DFT results

- Fe3Co4Si [I4/mmm], (116) surface: DFT-r2SCAN surface energy per unit area 2.68 J m-2
- K$_4$RuO$_5$ [C2], (0 0 1) slab: DFT-r2SCAN surface energy per unit area 0.38 J m-2
- CaBi$_2$Ta$_2$O$_9$ [Cmc2$_1$], (5 1 1) slab: r²SCAN+rVV10 surface energy per unit area 1.29 J m-2
- Hf$_6$NiBi$_2$ [P$\bar{6}$2m], (10$\bar{1}$0) slab, non-spin-polarized: DFT-r2SCAN surface energy per unit area 1.41 J m-2
- LaZnGa$_3$ [I4mm], (1 0 0) slab: DFT-r2SCAN surface energy per unit area 0.94 J m-2
- CsYCdSe$_3$ [Cmcm], (0 1 0) slab: r²SCAN+rVV10 surface energy per unit area 0.32 J m-2
- L12 ScAl3 [Pm-3m], (100) surface: DFT-r2SCAN surface energy per unit area 1.44 J m-2
- Fe$_4$CoAl$_5$ [P4/mmm], (0 0 1) slab: DFT-r2SCAN surface energy per unit area 2.47 J m-2
- Au$_4$InSb$_3$ [P$\bar{6}$m2], (10$\bar{1}$0) slab: r²SCAN+rVV10 surface energy per unit area 0.72 J m-2
- Fe$_3$Co$_7$ [P4/mmm], (1 1 0) slab: DFT-r2SCAN surface energy per unit area 2.61 J m-2
- α-CuVO$_3$ [R$\bar{3}$], (01$\bar{1}$2) slab: DFT-r2SCAN surface energy per unit area 0.48 J m-2
- CaAgSb [Pnma], (2 1 0) slab: DFT-r2SCAN surface energy per unit area 0.58 J m-2
- TlSn$_2$Te$_3$ [Immm], (1 0 3) slab: r²SCAN+rVV10 surface energy per unit area 0.33 J m-2
- BiNiO(AsO$_4$) [P$\bar{1}$], (1 0 $\bar{1}$) slab: DFT-r2SCAN surface energy per unit area 0.69 J m-2
- H$_3$O$_2$ [C2/c], (0 1 0) slab: r²SCAN+rVV10 surface energy per unit area 0.31 J m-2
- G-phase Ti$_6$Co$_7$Al$_{16}$, (3 3 1) slab: DFT-r2SCAN surface energy per unit area 2.09 J m-2